Computed values

Formula	Symmetry	Method	Thin-film extinction coefficient (k) at λ = 365 nm	n (film, λ = 365 nm)
tetragonal Pd₄Y	P4/m	r2SCAN, with independent particles	2.98	2.31
Er2NiIn2Sn4	Cmmm	r2SCAN+rVV10, with independent particles	3.21	2.22
orthorhombic Ti₂ScN	Cmmm	r2SCAN, with independent particles	1.99	2.11
A-site-ordered perovskite Fe₄Cu₃SmO₁₂	-	r2SCAN, with independent particles	1.52	1.88
rhombohedral Al₃Ti₂Hf₃	R3̄m	r2SCAN, with independent particles	2.87	2.37
tetragonal PtNdGe	I4₁md	r2SCAN, with independent particles	1.67	2.74
CrTi3S6	R-3	r2SCAN, with independent particles	1.26	2.54
orthorhombic SnTaTi₂	Cmcm	r2SCAN, with independent particles	2.54	3.01